Computed values

Calculations on VIr$_4$Co$_3$ (space group I4/mmm) with r²SCAN (remark: doubtful) yield a net magnetization of 0.48 μB/atom.
With r²SCAN, we obtain for Cs4Rb2SbP (space group P-6m2) a bulk modulus K of 11 GPa.
With r2SCAN+rVV10, we obtain for ordered ScSbSe$_{1.5}$Te$_{1.5}$ (space group Pm) (remark: doubtful: the cells may differ in a second way, such as a distortion that only some of them made, so their differences needn't come from the stated change) a calculated direct band gap of 0.607 eV.
Calculations on Pb$_3$O$_4$ (space group Pbam) (+1% biaxial strain in the (001) plane) with HSE06 yield a unit-cell parameter a of 7.214 angstrom, a b-axis length of 10.04 angstrom, a length of lattice vector c of 3.429 angstrom, a density ρ of 9.163 g/cm^3, an average nearest-neighbor distance of 2.206 angstrom and a minimum first-shell coordination distance d$_{min}$ of Pb of 2.150 angstrom. Measurements on unstrained Pb3O4 (minium, P42/mbc) find a density of 8.92 g/cm³.
With PBEsol, we obtain for Mg2Ir2Ga3 (space group C2/m) an electronic DOS in a window of about ±0.2 eV centered on the Fermi energy of 0.378 states/eV per atom.
With MACE-MPA-0+D3(BJ) (machine-learned potential), we obtain for Ba3Sr2CdO6 (space group C2) a bulk modulus K of 70 GPa.
With r²SCAN, we obtain for Sc$_2$OsPd (space group P4/mmm) (on the lattice of Sc2OsNi) (remark: doubtful) a mean magnitude of the group velocity on the Fermi surface of 5.930 10⁵ m/s.
Calculations on CsGeBiCl6 (space group P312) with r²SCAN yield an elastic modulus C$_{11}$ of 20.74 GPa, an elastic modulus C$_{12}$ of 17.76 GPa, an elastic modulus C$_{13}$ of 10.02 GPa, an elastic modulus C$_{33}$ of 12.95 GPa and an elastic modulus C$_{44}$ of 5.63 GPa.
Calculations on ordered CdSe$_{0.5}$Te$_{0.5}$ (space group P3m1) (+2% biaxial strain in the (11-20) plane) with HSE06 yield a strain perpendicular to the (11$\bar{2}$0) plane of -1.875 %.
Calculations on C$_{10}$H$_4$Br$_4$N$_2$ (space group Cc) (at 6 GPa) with rVV10 (remark: doubtful: the cell isn't fully relaxed) yield a m$_e$* of 2.07 m_e.
Calculations on NaAlAs (space group C2/m) (on the lattice of NaInAs) with HSE06 yield a calculated direct band gap of 1.076 eV.
Calculations on Sc3HfCo4 (space group Pmmm) with MACE-MPA-0 (machine-learned potential) yield a lowest optical-branch frequency at the BZ center (negative for an imaginary mode) of 80.38 cm⁻¹.
Calculations on GeZrO$_3$ (space group R3m) with LDA yield a heat of formation of -2.77 eV per atom.
Calculations on TiCuAgF$_8$ (space group P3m1) (at 8 GPa) with MACE-MPA-0 (machine-learned potential) yield an atomic volume of 12.5 Å³/atom.
With HSE06, we obtain for PbGe4SiN8 (space group I-4) a calculated band gap of 2.52 eV.
Calculations on TeAsI (space group P21/m) (+2.4% biaxial strain in the (100) plane) with r2SCAN+D3(BJ) yield a hole eff. mass (directional harmonic avg.) of 0.619 m_e, a strain-induced change in total energy of 5.902 meV per atom and an average in-plane stress (tensile positive) of 1.162 GPa.
With rev-vdW-DF2, we obtain for CIN (space group Pmmn) a calculated direct band gap of 3.806 eV.
Calculations on C$_{13}$H$_9$BrN$_2$O$_2$Te (space group P2$_1$/c) with rVV10 yield a lowest optical-branch frequency at the BZ center (negative for an imaginary mode) of 15.67 cm⁻¹.
Calculations on ordered Ge$_{0.8125}$Sn$_{0.1875}$ (space group R3m) with r²SCAN yield a heat of formation of 0.04 eV per atom.
With r2SCAN+D3(BJ), we obtain for NaF5 (space group I41/amd) a hole eff. mass (directional harmonic avg.) of 0.588 m_e.
Calculations on Mg4RhAu (space group Cmmm) with HSE06 yield an electronic DOS in a window of about ±0.2 eV centered on the Fermi energy of 0.319 states/eV per atom.
With r²SCAN, we obtain for ordered Sn$_{0.2}$Si$_{0.8}$C (space group P3m1) a heat of formation of -0.02 eV per atom.
With r²SCAN, we obtain for TaNbC2 (space group P-6m2) an electronic DOS in a window of about ±0.2 eV centered on the Fermi energy of 0.351 states/eV per atom.
With r²SCAN, we obtain for BaCu$_3$O$_4$ (space group Pm$\bar{3}$n) a density ρ of 6.479 g/cm^3, an average nearest-neighbor distance of 2.129 angstrom, a unit-cell parameter a of 5.857 angstrom and an average Ba-site bond length (8 nearest neighbors) of 2.536 angstrom.
With r²SCAN, we obtain for CdSiCl6 (space group R-3) a heat of formation of -1.15 eV per atom.
With HSE06, we obtain for MgRh$_2$CoC (space group P4/mmm) a net magnetization of 0.42 μB/atom.
With PBEsol, we obtain for RaSnF6 (space group R-3) a lowest optical-branch frequency at the BZ center (negative for an imaginary mode) of 82.04 cm⁻¹.
Calculations on Ga2AlN2P (space group Imm2) with mBJ yield a m$_e$* of 0.24 m_e.
Calculations on HgZn2Te3 (space group Imm2) with PBEsol yield a heat of formation of -0.31 eV per atom.
Calculations on Zr2CoNiPb2 (space group P-4m2) with PBEsol+DMFT yield a calculated band gap of 0.00 eV.
With LDA, we obtain for ordered Mg$_{0.1}$Hg$_{0.1}$Zn$_{0.8}$Se$_{0.6}$Te$_{0.4}$ (space group C2) a calculated direct band gap of 0.589 eV.
With PBEsol, we obtain for ordered Al$_{0.25}$In$_{0.125}$Ga$_{0.625}$As$_{0.875}$Sb$_{0.125}$ (space group Pm) (-0.5% uniaxial strain along [001]) a calculated band gap of 0.00 eV.